Simulation summary

Tl2RuCl2F4 (P-1) was studied in r²SCAN, where its effective electron mass at 5° to the [011] direction equals 8.9 m_e and its effective electron mass at 6° to the [110] direction equals 42 m_e. C8H28Cl8N4O2Sn (P-1) was studied in r2SCAN+rVV10, where its conduction-band effective mass at 3° to the b direction equals 0.96 m_e, its CB effective mass m_e* at 5° from the a* direction equals 4.8 m_e and its electron effective mass m_e* at 6° from c equals 12 m_e.